Computed values

- free-standing (100) film of 2 cation layers cut from body-centred tetragonal (P42/mnm) GaN, hkl relative to a 5.5 Å × 5.5 Å × 3.2 Å cell, unpassivated: r2SCAN+rVV10 (remark: not checked against measurements) σ_surf along the 3.19 Å cell vector (tension-positive convention) -2.00 N/m, tension-positive surface stress at right angles to the cell's 3.19 Å side -2.22 N/m, absolute value of the shear surface stress τ_xy with x parallel to the 3.19 Å lattice vector 0.00 N/m